Simulation summary

adlayer of acac on Mo(321), 1.67 nm² cell, acac: acetylacetonate
functional: optB88-vdW//rev-vdW-DF2
remark: not checked against measurements; a forced packing, past saturation
mean energy of formation per adspecies at a surface density of 4.2 nm⁻², relative to CH4(g), H2O(g) and H2(g): 2.90 eV
mean energy of formation per adspecies at a surface density of 4.8 nm⁻², relative to CH4(g), H2O(g) and H2(g): 3.37 eV
mean energy of formation per adspecies at a surface density of 5.4 nm⁻², relative to CH4(g), H2O(g) and H2(g): 3.97 eV

an adlayer of SiCl on Si-terminated PtSi(011) (axes b < a < c), 1.58 nm² cell
functional: r2SCAN+rVV10//rev-vdW-DF2
remark: not checked against measurements; lies above a mixture of thinner and denser layers in rev-vdW-DF2
mean energy of formation per adspecies at a surface density of 5.1 nm⁻², relative to SiH4(g), HCl(g) and H2(g): -1.33 eV

overlayer of (CH3)3CN on the Si-terminated hexagonal MoSi2(10-11) surface, surface cell area 1.07 nm²
functional: rev-vdW-DF2
remark: not checked against measurements; the surface itself rearranges; a forced packing, past saturation
mean energy of formation per adspecies at a surface density of 4.7 nm⁻², relative to CH4(g), NH3(g) and H2(g): 2.87 eV

layer of N,N'-dimethylacetamidinate adsorbed on Ru(0001), 1.59 nm² cell, Me-amd: N,N'-dimethylacetamidinate
functional: rev-vdW-DF2
remark: not checked against measurements
mean energy of formation per adspecies at a surface density of 0.6 nm⁻², relative to CH4(g), NH3(g) and H2(g): 2.49 eV
mean energy of formation per adspecies at a surface density of 1.3 nm⁻², relative to CH4(g), NH3(g) and H2(g): 2.59 eV
mean energy of formation per adspecies at a surface density of 1.9 nm⁻², relative to CH4(g), NH3(g) and H2(g): 2.69 eV
mean energy of formation per adspecies at a surface density of 2.5 nm⁻², relative to CH4(g), NH3(g) and H2(g): 2.75 eV
mean energy of formation per adspecies at a surface density of 3.1 nm⁻², relative to CH4(g), NH3(g) and H2(g): 2.83 eV
mean energy of formation per adspecies at a surface density of 3.8 nm⁻², relative to CH4(g), NH3(g) and H2(g): 2.99 eV

OH* adlayer on Si–Ti-terminated C54-TiSi2(131) (cell axes a < b < c), surface cell area 1.11 nm²
functional: optB88-vdW//rev-vdW-DF2
remark: not checked against measurements; the surface itself rearranges; at best metastable in rev-vdW-DF2
average formation energy per adsorbate at a coverage of 13.6 nm⁻², relative to gas-phase H2O and H2: -1.03 eV
average formation energy per adsorbate at a coverage of 14.5 nm⁻², relative to gas-phase H2O and H2: -1.00 eV
average formation energy per adsorbate at a coverage of 15.4 nm⁻², relative to gas-phase H2O and H2: -0.90 eV

(CH3)3CN/Al3Ta(110) adlayer system with Al termination, surface cell area 1.86 nm²
functional: RPBE//rev-vdW-DF2
remark: not checked against measurements; lies above a mixture of thinner and denser layers in rev-vdW-DF2
mean energy of formation per adspecies at a surface density of 3.8 nm⁻², relative to CH4(g), NH3(g) and H2(g): 4.28 eV

layer of N,N'-dimethylacetamidinate adsorbed on Ni(111), 1.32 nm² cell, Me-amd: N,N'-dimethylacetamidinate
functional: r2SCAN+rVV10//rev-vdW-DF2
remark: not checked against measurements
mean energy of formation per adspecies at a surface density of 0.8 nm⁻², relative to CH4(g), NH3(g) and H2(g): 3.33 eV
mean energy of formation per adspecies at a surface density of 1.5 nm⁻², relative to CH4(g), NH3(g) and H2(g): 3.38 eV
mean energy of formation per adspecies at a surface density of 2.3 nm⁻², relative to CH4(g), NH3(g) and H2(g): 3.43 eV

adlayer of NiCp on Ni-terminated δ-Ni2Si(100) (axes b < a < c), surface cell area 1.05 nm²
functional: RPBE//rev-vdW-DF2
remark: not checked against measurements
mean energy of formation per adsorbate from Ni(s), CH4(g) and H2(g) at 1.0 per nm²: 5.76 eV
mean energy of formation per adsorbate from Ni(s), CH4(g) and H2(g) at 1.9 per nm²: 5.84 eV
mean energy of formation per adsorbate from Ni(s), CH4(g) and H2(g) at 3.8 per nm²: 6.78 eV

adlayer of Cp on Co(0001), surface cell area 0.85 nm²
functional: r2SCAN+rVV10//rev-vdW-DF2
remark: not checked against measurements
average formation energy per adsorbate at a coverage of 1.2 nm⁻², relative to gas-phase CH4 and H2: 4.96 eV
average formation energy per adsorbate at a coverage of 2.4 nm⁻², relative to gas-phase CH4 and H2: 5.22 eV

CH3CH(CH2)CH3 adsorbed on Al/Sc-terminated Al3Sc(111), surface cell area 1.16 nm²
functional: optB88-vdW//rev-vdW-DF2
remark: not checked against measurements; the surface itself rearranges; at best metastable in rev-vdW-DF2; a forced packing, past saturation; may be far too high, as forms that rebuild the surface were set aside
average formation energy per adsorbate at a coverage of 6.9 nm⁻², relative to gas-phase CH4 and H2: 3.40 eV

CH3O adsorbed on Ni/Si-terminated NiSi(111), surface cell area 1.16 nm²
functional: optB88-vdW//rev-vdW-DF2
remark: not checked against measurements; the surface itself rearranges; at best metastable in rev-vdW-DF2; may be far too high, as forms that rebuild the surface were set aside
mean energy of formation per adspecies at a surface density of 12.1 nm⁻², relative to CH4(g), H2O(g) and H2(g): 0.74 eV

W(110) slab with a N(CH3)2 adsorbate layer, surface cell area 1.14 nm²
functional: RPBE//rev-vdW-DF2
mean energy of formation per adspecies at a surface density of 0.9 nm⁻², relative to CH4(g), NH3(g) and H2(g): 1.77 eV
mean energy of formation per adspecies at a surface density of 1.8 nm⁻², relative to CH4(g), NH3(g) and H2(g): 1.77 eV
mean energy of formation per adspecies at a surface density of 2.6 nm⁻², relative to CH4(g), NH3(g) and H2(g): 1.85 eV
mean energy of formation per adspecies at a surface density of 3.5 nm⁻², relative to CH4(g), NH3(g) and H2(g): 1.87 eV
mean energy of formation per adspecies at a surface density of 5.3 nm⁻², relative to CH4(g), NH3(g) and H2(g): 2.35 eV

CHC adsorbed on Al/Ir-terminated IrAl(110), surface cell area 1.02 nm²
functional: r2SCAN+rVV10//rev-vdW-DF2
remark: not checked against measurements
average formation energy per adsorbate at a coverage of 1.0 nm⁻², relative to gas-phase CH4 and H2: 3.02 eV
average formation energy per adsorbate at a coverage of 2.0 nm⁻², relative to gas-phase CH4 and H2: 3.09 eV
average formation energy per adsorbate at a coverage of 2.9 nm⁻², relative to gas-phase CH4 and H2: 3.14 eV
average formation energy per adsorbate at a coverage of 3.9 nm⁻², relative to gas-phase CH4 and H2: 3.23 eV
average formation energy per adsorbate at a coverage of 4.9 nm⁻², relative to gas-phase CH4 and H2: 3.32 eV
average formation energy per adsorbate at a coverage of 5.9 nm⁻², relative to gas-phase CH4 and H2: 3.38 eV

adlayer of atomic Si on Si-terminated HfSi(210) (axes b < c < a), surface cell area 1.07 nm²
functional: optB88-vdW//rev-vdW-DF2
remark: not checked against measurements; lies above a mixture of thinner and denser layers in rev-vdW-DF2
average formation energy per adsorbate at a coverage of 3.7 nm⁻², relative to gas-phase SiH4 and H2: -0.06 eV
average formation energy per adsorbate at a coverage of 5.6 nm⁻², relative to gas-phase SiH4 and H2: -0.04 eV
average formation energy per adsorbate at a coverage of 7.5 nm⁻², relative to gas-phase SiH4 and H2: -0.07 eV
average formation energy per adsorbate at a coverage of 9.4 nm⁻², relative to gas-phase SiH4 and H2: -0.11 eV
average formation energy per adsorbate at a coverage of 11.2 nm⁻², relative to gas-phase SiH4 and H2: -0.12 eV
average formation energy per adsorbate at a coverage of 13.1 nm⁻², relative to gas-phase SiH4 and H2: -0.13 eV

an adlayer of N(CH3)2 on Hf/N-terminated HfN(100), 1.03 nm² cell
functional: optB88-vdW//rev-vdW-DF2
remark: not checked against measurements; a forced packing, past saturation; the program warned about an electronic state
mean energy of formation per adspecies at a surface density of 6.8 nm⁻², relative to CH4(g), NH3(g) and H2(g): 1.26 eV
mean energy of formation per adspecies at a surface density of 7.8 nm⁻², relative to CH4(g), NH3(g) and H2(g): 2.05 eV

adlayer of TiCp on N/Ti-terminated TiN(100), surface cell area 1.07 nm²
functional: r2SCAN+rVV10//rev-vdW-DF2
remark: not checked against measurements; may be too high, as it was run without spin
mean energy of formation per adsorbate from Ti(s), CH4(g) and H2(g) at 2.8 per nm²: 4.87 eV
mean energy of formation per adsorbate from Ti(s), CH4(g) and H2(g) at 3.7 per nm²: 4.84 eV
mean energy of formation per adsorbate from Ti(s), CH4(g) and H2(g) at 4.7 per nm²: 5.31 eV

C2H5-covered Al-terminated θ-CuAl2(001), surface cell area 1.46 nm²
functional: optB88-vdW//rev-vdW-DF2
remark: not checked against measurements; the surface itself rearranges
average formation energy per adsorbate at a coverage of 10.3 nm⁻², relative to gas-phase CH4 and H2: 1.75 eV

Si-terminated MnP-type RhSi(011) with an adlayer of SiH3 (axes b < a < c), surface cell area 1.58 nm²
functional: rev-vdW-DF2
remark: not checked against measurements; at best metastable in rev-vdW-DF2
average formation energy per adsorbate at a coverage of 0.6 nm⁻², relative to gas-phase SiH4 and H2: -1.14 eV
average formation energy per adsorbate at a coverage of 8.2 nm⁻², relative to gas-phase SiH4 and H2: -0.63 eV
average formation energy per adsorbate at a coverage of 8.8 nm⁻², relative to gas-phase SiH4 and H2: -0.56 eV

adsorbed CH on Si-terminated IrSi(011), with lattice axes ordered b < a < c, surface cell area 1.57 nm²
functional: RPBE//rev-vdW-DF2
remark: not checked against measurements; the surface itself rearranges; lies above a mixture of thinner and denser layers in rev-vdW-DF2
average formation energy per adsorbate at a coverage of 2.5 nm⁻², relative to gas-phase CH4 and H2: 2.12 eV
average formation energy per adsorbate at a coverage of 5.1 nm⁻², relative to gas-phase CH4 and H2: 2.14 eV

NH2/NbSi2(10-12) adlayer system with Si termination, surface cell area 1.53 nm²
functional: rev-vdW-DF2
remark: not checked against measurements; the surface itself rearranges; at best metastable in rev-vdW-DF2; may be far too high, as forms that rebuild the surface were set aside
average formation energy per adsorbate at a coverage of 14.3 nm⁻², relative to gas-phase NH3 and H2: -0.33 eV

Rh(211) slab with a SiF adsorbate layer, surface cell area 1.07 nm²
functional: r2SCAN+rVV10//rev-vdW-DF2
remark: the surface itself rearranges; at best metastable in rev-vdW-DF2; a forced packing, past saturation; the slab's lower magnetic state isn't used
mean energy of formation per adspecies at a surface density of 13.1 nm⁻², relative to HF(g), SiH4(g) and H2(g): -2.88 eV

an adlayer of atomic C on Si-terminated Mo5Si3(110), 1.01 nm² cell
functional: optB88-vdW//rev-vdW-DF2
remark: not checked against measurements; lies above a mixture of thinner and denser layers in rev-vdW-DF2
average formation energy per adsorbate at a coverage of 4.0 nm⁻², relative to gas-phase CH4 and H2: 2.31 eV

Ta adlayer on the Si-terminated TaSi2(10-12) surface, surface cell area 1.53 nm²
functional: r2SCAN+rVV10//rev-vdW-DF2
remark: not checked against measurements
average formation energy per adsorbate at a coverage of 0.7 nm⁻², relative to bulk Ta: 0.87 eV

layer of Cl adatoms on the (111) surface of Pt, surface cell area 1.29 nm²
functional: r2SCAN+rVV10//rev-vdW-DF2
remark: the surface itself rearranges; lies above a mixture of thinner and denser layers in rev-vdW-DF2
E_form per adsorbate (mean, 12.4 nm⁻², Cl2(g) reference): -0.87 eV